With r2SCAN, we obtain for Mg7Ac4Ge6 [C2/m] an atomic volume of 25.4 Å^3/atom.